Y2CuAgSn [Pm] | HISS (remark: doubtful: the cell and its end members may not have kept one structure) | energy of mixing from Y2Cu2Sn and Y2Ag2Sn in the Cmmm structure: 8.918 meV/atom